Simulation summary

Crystal & Symmetry & Case & Functional & Result \\
\hline
ε-Ni3N & - & - & MS-B86bl & density of states within about 0.2 eV of the Fermi level 0.589 states/eV per atom \\
TaMoS2Se2 & - & two-dimensional crystal, +4% uniaxial strain along the shortest lattice vector, other dimensions fixed & WC & density of states within about 0.2 eV of the Fermi level 0.492 states/eV per atom \\
Co4PdFe & Cm & - & DFT (PBEsol) & density of states within about 0.2 eV of the Fermi level 1.047 states/eV per atom; spin polarisation near the Fermi level -69.54 %; largest spin moment on one atom 2.546 μB \\
Ta2VWC3 & Cm & - & LAK & density of states within about 0.2 eV of the Fermi level 0.333 states/eV per atom \\
Au2Cu3NiBi2 & Amm2 & - & r2SCAN+rVV10 & density of states within about 0.2 eV of the Fermi level 0.393 states/eV per atom \\
La2Pt2Pd4B & I4/mmm & +1% biaxial strain in the (001) plane & DFT (PBEsol) & density of states within about 0.2 eV of the Fermi level 0.479 states/eV per atom; energy relative to the unstrained cell 2.224 meV/atom; mean in-plane stress, positive in tension 1.606 GPa \\
Nb4CrCuB4 & P4/m & - & hybrid DFT (HSE06) & density of states within about 0.2 eV of the Fermi level 0.173 states/eV per atom; shear modulus (Hill average) 190.1 GPa; Young's modulus (Hill average) 460.8 GPa; elastic constant C11 468.4 GPa; elastic constant C12 148.8 GPa; elastic constant C13 170.8 GPa \\
CsCl-type CdLa & Pm-3m & - & optB88-vdW & density of states within about 0.2 eV of the Fermi level 1.261 states/eV per atom; mean Fermi velocity 3.330 10⁵ m/s; shear modulus (Hill average) 18.85 GPa; transverse speed of sound in a polycrystal 1.637 km/s; elastic Debye temperature 176.8 K \\
Sr3C & Cmme & at 0.5 GPa & DFT (PBEsol) & density of states within about 0.2 eV of the Fermi level 1.087 states/eV per atom \\
La6Co2Pd & P-31m & - & DFT (r2SCAN) & density of states within about 0.2 eV of the Fermi level 0.947 states/eV per atom; shear modulus (Hill average) 6.29 GPa; Young's modulus (Hill average) 17.16 GPa; elastic constant C11 41.07 GPa; elastic constant C12 20.45 GPa; elastic constant C13 10.98 GPa \\
6R-TaSe2 & R3m & - & rev-vdW-DF2 & density of states within about 0.2 eV of the Fermi level 0.626 states/eV per atom \\
Pt2TaS6 & C2/m & in the unit cell of Zr2TaS6 & r2SCAN+rVV10 & density of states within about 0.2 eV of the Fermi level 0.524 states/eV per atom \\
RuNiCu & Imm2 & +2.4% uniaxial strain along [010], other dimensions held & DFT (r2SCAN) & density of states within about 0.2 eV of the Fermi level 1.464 states/eV per atom; mean Fermi velocity 2.087 10⁵ m/s; energy relative to the unstrained cell 5.545 meV/atom; uniaxial stress, positive in tension 6.258 GPa \\
Zr3TaC2N2 & R-3m & - & DFT (r2SCAN) & density of states within about 0.2 eV of the Fermi level 0.289 states/eV per atom \\
Hf8NiPd & P4/mmm & +1% [110] uniaxial strain & DFT (r2SCAN) & density of states within about 0.2 eV of the Fermi level 0.901 states/eV per atom; energy relative to the unstrained cell 0.699 meV/atom; uniaxial stress, positive in tension 1.076 GPa \\
MoMn3 & Cmcm & - & DFT (PBEsol) & density of states within about 0.2 eV of the Fermi level 1.184 states/eV per atom; spin polarisation near the Fermi level 63.54 %; largest spin moment on one atom 2.358 μB \\